First-principles data

SCAN run on V2Pd5Pt (No. 139) (remark: doubtful: it includes the strain energy of another functional's geometry) finished: E_mix (ref. VPt3 and VPd3, both Pm-3m) = -28.41 meV per atom